We ran rev-vdW-DF2 on the conversion of adsorbed CH₃CH₂I to adsorbed CH₂CH₂I plus adsorbed hydrogen on Ru(0001) covered beforehand by 0.6 p-cymene per nm² (1.59 nm² cell, cymene: p-cymene) (remark: this method missed its lab check on clean surfaces' barriers; the saddle is mainly another motion than the bond's breaking; a reactant or product has no intact minimum; further bonds break past the saddle) and found that its reaction barrier measured from the adsorbed reactant is 0.19 eV.
We ran optB88-vdW//rev-vdW-DF2 on decomposition of adsorbed CH₃C(C)(O)O to adsorbed CH₃C(O)O and adsorbed atomic carbon on the Ir(100) surface (remark: the same calculation in rev-vdW-DF2 missed its lab check) and found that its reaction barrier measured from the adsorbed reactant is 0.36 eV.
We ran optB88-vdW//rev-vdW-DF2 on the reaction Rh(acac)(cod)* → Rh(CH3C(O)CHC(CH2)O)(cod)* + H* on Rh(111) precovered with 5.1 O per nm² (1.57 nm² cell, acac: acetylacetonate, cod: 1,5-cyclooctadiene) (remark: the same calculation in rev-vdW-DF2 missed its lab check on clean surfaces' barriers) and found that its reaction barrier measured from the adsorbed reactant is 0.64 eV and its difference in gas-referenced transition-state energy between the covered and clean surfaces (covered − clean) is 0.83 eV.
We ran optB88-vdW//rev-vdW-DF2 on dissociation of adsorbed SiHCl₃ into SiCl₃* and H* on Si-terminated CoSi₂(111) bearing 1.3 ⁱPr-amd per nm² (1.49 nm² cell, iPr-amd: N,N'-diisopropylacetamidinate) (remark: the same calculation in rev-vdW-DF2 missed its lab check on clean surfaces' barriers) and found that its reaction barrier measured from the adsorbed reactant is 0.91 eV and its transition-state energy referenced to the vapor-phase reactant is 0.33 eV.
When the reaction Al(C2H5)3* → Al(C2H5)2* + C2H5* on Al-terminated RuAl(100) precovered with 1.9 dmbd per nm² (1.61 nm² cell, dmbd: 2,3-dimethylbutadiene) is calculated with optB88-vdW//rev-vdW-DF2 (remark: the same calculation in rev-vdW-DF2 missed its lab check on clean surfaces' barriers; the layer rearranges into a higher form than its reference, and a lower one may exist), the reaction barrier measured from the adsorbed reactant is 1.47 eV and the transition-state energy referenced to the vapor-phase reactant is 0.42 eV.
We ran r2SCAN+rVV10//rev-vdW-DF2 on MoF₅(ads) → MoF₄(ads) + F(ads) on Mo(110) at an O precoverage of 10.7 nm⁻² (slab area 1.12 × 10⁻¹⁴ cm² per cell) (remark: the same calculation in rev-vdW-DF2 missed its lab check on clean surfaces' barriers; the layer rearranges into a higher form than its reference, and a lower one may exist; an adsorbed state may be short-lived; it may split as it lands; the layer has a lower arrangement that the search missed; the barrier may be too high, as the path starts above the reactants' lowest state) and found that its reaction barrier measured from the adsorbed reactant is 1.11 eV.
When CH₃CH₂CH₂(ads) → CH₃CHCH₂(ads) + H(ads) on Al-terminated NiAl(100) is calculated with r2SCAN+rVV10//rev-vdW-DF2 (remark: the same calculation in rev-vdW-DF2 missed its lab check; the barrier may be too low, as DFT didn't follow the whole path), the reaction barrier measured from the adsorbed reactant is 0.96 eV.
We ran RPBE//rev-vdW-DF2 on the reaction Cu(hfac)(vtms)* → Cu(vtms)* + hfac* on Al-terminated θ-CuAl2(001) precovered with 13.7 H per nm² (1.83 nm² cell, hfac: hexafluoroacetylacetonate, vtms: vinyltrimethylsilane, SiC5H12) (remark: the surface itself rearranges; the layer rearranges into a higher form than its reference, and a lower one may exist; it may split as it lands; may include a further rebuilding of the surface; the top lies below the separated reactants or products) and found that its reaction barrier measured from the adsorbed reactant is -0.02 eV.